Simulation summary

GGA-PBE predicts that S substituting for N (site 3 of 8) in GeSi5N8 [Pm] (1 in 16) has a substitution energy of 4.58 eV. GGA-PBE gives a lead dopant on an aluminum site (Pb$_\text{Al}$) in AlTaB$_4$ [Pmmm] (1-in-4 replacement) a substitution energy of 5.59 eV. PET-MAD-S 1.6 (machine-learned potential) gives an arsenic dopant on a germanium site (As$_\text{Ge}$) (site 3 of 6) in Ge$_6$Si [C2/m] (1-in-36 replacement) a substitution energy of 0.46 eV. PET-OMat-S (machine-learned potential) gives a palladium dopant on a nickel site (Pd$_\text{Ni}$) (16-fold site) in Ni$_5$Hf [F$\bar{4}$3m] (1-in-20 replacement) a substitution energy of -0.63 eV. PET-OMat-S+D3(BJ) (machine-learned potential) predicts that Mg substituting for Y in YAlN2 [R-3m] (1 in 7) has a substitution energy of 1.87 eV. GGA-PBE predicts that a nitrogen dopant on a sulfur site (N$_\text{S}$) in ZnCdSSe [Pmm2] (1-in-8 replacement) (remark: doubtful) has a substitution energy of 3.39 eV. PET-OMat-S (machine-learned potential) gives Sb substituting for Cd in CdZn3SO3 [Pm] (under +1.5% of biaxial strain in the (001) plane (on the ordered crystal's own axes), 1 in 4) a substitution energy of 0.78 eV. MACE-MPA-0 (machine-learned potential) gives O substituting for N (4-fold site) in HgTiN2 [P3m1] (1 in 18) a substitution energy of -2.95 eV. SevenNet-l3i5 (machine-learned potential) predicts that an aluminum dopant on a germanium site (Al$_\text{Ge}$) in ordered Ge$_{1.5}$Si$_{1.5}$N$_4$ [P31c] (1-in-6 replacement) has a substitution energy of -1.29 eV. GGA-PBEsol predicts that a lead dopant on a tin site (Pb$_\text{Sn}$) in ordered Au$_3$Sn$_{0.5}$Ge$_{0.5}$ [Pmm2] (1-in-4 replacement) has a substitution energy of 0.50 eV. LDA gives a bismuth dopant on a tin site (Bi$_\text{Sn}$) (next to 6 S) in SnSSe [P3m1] (1-in-8 replacement) a substitution energy of 1.10 eV. GGA-PBE predicts that an antimony dopant on a tungsten site (Sb$_\text{W}$) in ordered W$_{0.5}$Mo$_{0.5}$Se$_2$ [P$\bar{6}$m2] (1-in-4 replacement) (remark: doubtful: it includes the strain energy of another functional's geometry) has a substitution energy of 4.41 eV. GGA-PBE gives a carbon dopant on a nitrogen site (C$_\text{N}$) in WHfN$_2$ [P$\bar{6}$m2] (1-in-18 replacement) a substitution energy of 0.35 eV. PET-OMat-S (machine-learned potential) predicts that an arsenic dopant on a selenium site (As$_\text{Se}$) in ordered MgS$_{0.5}$Se$_{0.5}$ [P$\bar{4}$m2] (1-in-8 replacement) has a substitution energy of 2.69 eV. GGA-PBE gives an oxygen dopant on a carbon site (O$_\text{C}$) in Na$_5$C$_3$N$_6$ [Im$\bar{3}$m] (1-in-6 replacement) a substitution energy of 3.35 eV. GGA-PBE predicts that an oxygen dopant on a nitrogen site (O$_\text{N}$) (site 3 of 4) in Mg$_2$GeSiN$_4$ [Pc] (1-in-16 replacement) has a substitution energy of -0.96 eV. PET-MAD-S 1.6+D3(BJ) (machine-learned potential) gives a lead dopant on an indium site (Pb$_\text{In}$) in luzonite-type In$_{0.25}$Ga$_{0.75}$As (1-in-4 replacement) a substitution energy of 1.24 eV. GGA-PBE predicts that an iron dopant on an indium site (Fe$_\text{In}$) in Al$_2$InN$_2$As [I$\bar{4}$m2] (1-in-5 replacement) (remark: doubtful: it includes the strain energy of another functional's geometry) has a substitution energy of 0.55 eV. r²SCAN gives a sulfur dopant on an arsenic site (S$_\text{As}$) (site 3 of 4) in Al$_5$GaAs$_6$ [Pmm2] (1-in-24 replacement) (remark: doubtful) a substitution energy of 0.39 eV. PBEsol+D3(BJ) gives a germanium dopant on a phosphorus site (Ge$_\text{P}$) (site 3 of 3) in Al$_2$Ga$_4$P$_3$As$_3$ [P3m1] (1-in-9 replacement) a substitution energy of 1.56 eV. GGA-PBEsol predicts that a phosphorus dopant on a selenium site (P$_\text{Se}$) in ordered PbSe$_{0.5}$Te$_{0.5}$ [P$\bar{1}$] (1-in-8 replacement) (remark: doubtful) has a substitution energy of 1.69 eV. PET-OMat-S (machine-learned potential) gives a gold dopant on a magnesium site (Au$_\text{Mg}$) (site 7 of 7) in GaZnMg$_{14}$ [Amm2] (1-in-28 replacement) a substitution energy of -1.25 eV. PET-OMAD-S (machine-learned potential) gives a zinc dopant on an aluminum site (Zn$_\text{Al}$) (site 2 of 6) in ordered Ga$_{0.25}$Al$_{0.75}$N [Pm] (1-in-12 replacement) a substitution energy of 3.77 eV. r2SCAN+D3(BJ) predicts that a chlorine dopant on a sulfur site (Cl$_\text{S}$) (next to 3 W) in WTaS$_2$Se$_2$ [P3m1] (1-in-8 replacement) has a substitution energy of 0.83 eV.